formula; symmetry; system; method; remark; result
Ba₄AsBr₅; Immm, #71; -; r2SCAN meta-GGA; doubtful; hole effective mass (harmonic mean over directions) 2.793 m_e
Tl₂SeSO₄F₂; Pm, #6; -; DFT (PBEsol); -; "hole effective mass (harmonic mean over directions) 1.921 m_e; energy of mixing ΔE_mix (reference states: TlSeO₂F and TlSO₂F, both in space group P21/m) 0.813 meV atom⁻¹"
HfZr₂TiS₈; Pm, #6; -; rVV10; -; hole effective mass (harmonic mean over directions) 0.660 m_e
tetragonal YLF; -; -; DFT-LDA; doubtful; hole effective mass (harmonic mean over directions) 8.288 m_e
Ca₂MgV₂O₈; R3̄m, #166; -; HLE17; doubtful; hole effective mass (harmonic mean over directions) 2.207 m_e
LiAgCuPS₄; Aem2, #39; -; DFT (PBEsol); doubtful; hole effective mass (harmonic mean over directions) 0.747 m_e
BaTa₂Se₂S₄; Cm, #8; -; optB88-vdW; -; hole effective mass (harmonic mean over directions) 0.508 m_e
YScVAsO₈; I4̄m2, #119; -; DFT (PBEsol); -; "hole effective mass (harmonic mean over directions) 3.597 m_e; Voigt–Reuss–Hill shear modulus 54.93 GPa; polycrystalline Young's modulus (Hill) 146.0 GPa; elastic constant C11 243.1 GPa; elastic constant C12 54.72 GPa; elastic constant C13 97.91 GPa"
Zr₄Rh₄Sb₃As; P4̄3m, #215; -; DFT (PBEsol); -; "hole effective mass (harmonic mean over directions) 0.419 m_e; Voigt–Reuss–Hill shear modulus 67.55 GPa; polycrystalline Young's modulus (Hill) 176.8 GPa; ω_max(Γ) of the simulation cell 233.8 cm-1; energy of mixing ΔE_mix (reference states: ZrRhSb and ZrRhAs, both in space group F4̄3m) 15.43 meV atom⁻¹; Poisson's ratio from the Hill-averaged bulk and shear moduli 0.309"
Tl2Cu2SnSe4; Fmm2; -; r2SCAN meta-GGA; doubtful; hole effective mass (harmonic mean over directions) 0.712 m_e
Ba2Sr2Bi2S; I4/mmm; -; HSE06 hybrid DFT; -; hole effective mass (harmonic mean over directions) 0.468 m_e
LaAgOSe; P4/nmm; -; DFT-LDA; -; "hole effective mass (harmonic mean over directions) 0.440 m_e; Voigt–Reuss–Hill shear modulus 41.14 GPa; polycrystalline Young's modulus (Hill) 106.3 GPa; elastic constant C11 166.6 GPa; elastic constant C12 63.03 GPa"
PbSn₃SeS₃; Cm, #8; -; DFT-LDA; -; hole effective mass (harmonic mean over directions) 0.167 m_e
Rb₄Zn₂PbSn; Amm2, #38; -; DFT (PBEsol); -; "hole effective mass (harmonic mean over directions) 0.971 m_e; Voigt–Reuss–Hill shear modulus 6.34 GPa; polycrystalline Young's modulus (Hill) 16.45 GPa; Poisson's ratio from the Hill-averaged bulk and shear moduli 0.297; longitudinal wave speed c_L in a polycrystal 2.259 km s⁻¹; transverse sound velocity v_t of the polycrystalline aggregate 1.214 km s⁻¹"
Ba₃Lu₂O₆; I4/mmm, #139; -; r2SCAN meta-GGA; -; hole effective mass (harmonic mean over directions) 1.551 m_e
Al5P2AsSb2; Imm2; -; optB86b-vdW; -; hole effective mass (harmonic mean over directions) 0.321 m_e
CuAg₃Zn₂Sn₂S₈; P1, #1; -; r2SCAN meta-GGA; doubtful: the gap is so narrow that the bands may be inverted; hole effective mass (harmonic mean over directions) 0.378 m_e
InAlSe₃; R3m, #160; sheet, 1L; r²SCAN+D3(BJ); -; hole effective mass (harmonic mean over directions) 0.464 m_e
silver metaborate; C2/c, #15; -; r²SCAN-L; -; hole effective mass (harmonic mean over directions) 1.740 m_e
Ag₂Zn₂AlGaTe₆; P1, #1; -; r2SCAN meta-GGA; doubtful; hole effective mass (harmonic mean over directions) 0.634 m_e
Li2MgZrS4; P2/m; -; r2SCAN meta-GGA; -; "hole effective mass (harmonic mean over directions) 0.641 m_e; Voigt–Reuss–Hill shear modulus 37.65 GPa; polycrystalline Young's modulus (Hill) 92.71 GPa; Poisson's ratio from the Hill-averaged bulk and shear moduli 0.231; longitudinal wave speed c_L in a polycrystal 6.015 km s⁻¹; transverse sound velocity v_t of the polycrystalline aggregate 3.557 km s⁻¹"
Mg₂Cd₂S₂TeSe; Pm, #6; -; DFT (PBEsol); -; "hole effective mass (harmonic mean over directions) 0.442 m_e; Voigt–Reuss–Hill shear modulus 14.91 GPa; polycrystalline Young's modulus (Hill) 40.75 GPa; ω_max(Γ) of the simulation cell 359.3 cm-1; energy of mixing ΔE_mix (reference states: MgCdSSe and MgCdSTe, both in space group Pmc21) 7.807 meV atom⁻¹; Poisson's ratio from the Hill-averaged bulk and shear moduli 0.366"
PbCd₃Se₂S₂; Pmm2, #25; -; WC; doubtful; hole effective mass (harmonic mean over directions) 1.405 m_e
TiIrZnGa; F4̄3m, #216; -; DFT (PBEsol); -; hole effective mass (harmonic mean over directions) 0.491 m_e
CoPSe; Pca21; -; DFT-LDA; doubtful; hole effective mass (harmonic mean over directions) 0.439 m_e
PdCoNiRhO₆; R3, #146; -; r2SCAN meta-GGA; doubtful: the gap is so narrow that the bands may be inverted; hole effective mass (harmonic mean over directions) 1.986 m_e
AlIn2Se3; P1; -; r²SCAN+D3(BJ); -; hole effective mass (harmonic mean over directions) 0.326 m_e
Y₄N₂Br₃Cl₃; Cm, #8; -; r2SCAN meta-GGA; -; "hole effective mass (harmonic mean over directions) 2.741 m_e; energy of mixing ΔE_mix (reference states: Y₂NCl₃ and Y₂NBr₃, both in space group C2/m) 0.361 meV atom⁻¹"
YNbN₂O; Pmc2₁, #26; -; WC; -; hole effective mass (harmonic mean over directions) 0.913 m_e
In₃AsS₃; Cm, #8; -; r²SCAN+rVV10; doubtful; hole effective mass (harmonic mean over directions) 0.690 m_e
LiH₃S₂; C2/m, #12; -; rev-vdW-DF2; doubtful; hole effective mass (harmonic mean over directions) 1.342 m_e
Al₂Ga₂Se₄TeS; P1, #1; -; r2SCAN meta-GGA; -; "hole effective mass (harmonic mean over directions) 1.590 m_e; energy of mixing ΔE_mix (reference states: Ga₄Se₄TeS and Al₄Se₄TeS, both in space group Pmm2) 2.163 meV atom⁻¹"